First-principles data

At the PBE level, a neutral Si vacancy in CoNiSi4 in P4/mmm (24-atom cell, from the pure elements) (remark: doubtful: it includes the strain energy of another functional's geometry) shows a formation energy E_f of 1.96 eV.
At the HSE06 level, monoclinic ordered Sn₀.₂₅Ge₀.₇₅Se₀.₂₅S₀.₂₅Te₀.₅ in Pm shows a calculated band-gap energy of 1.03 eV.
At the SCAN level, a nanosheet of ordered BiSbSe₀.₅S₀.₅Te₂ shows an EA of 4.43 eV.
At the MACE-MPA-0 (machine-learned potential) level, orthorhombic AuCuSn₂ in Pnnm shows an average volume per atom of 21.7 Å³/atom.
According to PBE, TaWN2 in Imm2 has an average volume per atom of 10.6 Å³/atom.
According to r2SCAN, monoclinic Hf₂N₂O in C2/c has a cell length a of 9.514 Å, a cell length b of 5.384 Å, a c lattice constant of 5.715 Å, a density ρ of 10.77 g/cm^3, an avg. NN distance rNN of 2.077 Å and a lattice parameter β (conventional cell) of 122.3 deg.
According to revTPSS, HfZrTiCN2 in Amm2 (remark: doubtful: it includes the strain energy of another functional's geometry) has a ΔE_mix vs. I4mm HfZr₂CN₂ and I4mm HfTi₂CN₂ of 32.62 meV/atom.
At the LDA level, phosphorus replacing selenium (P_Se) (3-fold site) in rhombohedral GeSc₂Se₂Te₂ in R3m (1 in 8) shows an electronic density of states near the Fermi level (within about 0.4 eV) of 0.156 states/eV per atom.
At the PBEsol level, a nanosheet of monoclinic TaWSe₄ in Cm (1 layer) shows a calculated band-gap energy of 0.00 eV.
According to RPBE, an orthorhombic Ni₂InSb(100) slab in Pmn2₁ (7.6 Å film) has a workfunction of 4.09 eV.
According to WC, F substituting for O (next to 5 La and 1 Si) in La3Si2N3O4 in Immm (25% F) has a calculated largest Eg near the Fermi energy of 0.684 eV and a calculated energy of the lowest unoccupied state relative to the highest occupied state of 0.000 eV.
According to PBE+D3(BJ), arsenic replacing bismuth (As_Bi) (site 1 of 3) in tsumoite (BiTe) (1 in 18) has a calculated energy of the lowest unoccupied state relative to the highest occupied state of 0.079 eV.